r2SCAN run on YZrB4 (P6/mmm) finished: reflectance (450 nm) = 44 %, reflectance (550 nm) = 43 %, reflectance (633 nm) = 39 %, reflectance (650 nm) = 38 %
r2SCAN run on Mg7Zn2 (P-3m1) finished: reflectance (450 nm) = 88 %, reflectance (550 nm) = 87 %, reflectance (633 nm) = 87 %, reflectance (650 nm) = 87 %
r2SCAN run on Y2RhAl (P21/m) finished: reflectance (450 nm) = 47 %, reflectance (550 nm) = 55 %, reflectance (633 nm) = 61 %, reflectance (650 nm) = 62 %
r2SCAN run on Ba2Mg6PdZn (Fm-3m) finished: reflectance (450 nm) = 57 %, reflectance (550 nm) = 53 %, reflectance (633 nm) = 53 %, reflectance (650 nm) = 53 %
r2SCAN run on Mg2Ir2Si (Immm) finished: reflectance (450 nm) = 40 %, reflectance (550 nm) = 44 %, reflectance (633 nm) = 47 %, reflectance (650 nm) = 47 %
r2SCAN run on Pt5InBi (P4/mmm) finished: reflectance (450 nm) = 60 %, reflectance (550 nm) = 66 %, reflectance (633 nm) = 67 %, reflectance (650 nm) = 67 %
r2SCAN+rVV10 run on Ti3TaS8 (R-3m) finished: reflectance (450 nm) = 24 %, reflectance (550 nm) = 43 %, reflectance (633 nm) = 45 %, reflectance (650 nm) = 44 %
r2SCAN+U run on Mn7O12 (Im-3) finished: reflectance (450 nm) = 28 %, reflectance (550 nm) = 22 %, reflectance (633 nm) = 25 %, reflectance (650 nm) = 25 %